[HSE03+SOC] TiRh₂Al₅ in Cm, monoclinic, +1.6% uniaxial strain along [001], other dimensions held: electronic density of states near the Fermi level (within about 0.2 eV) = 0.409 states/eV per atom
[PET-OMAD-S (machine-learned potential)] In₇GaAs₄Bi₄ in Pm, monoclinic, +0.5% uniaxial strain along [010]: average volume per atom = 32 Å³ per atom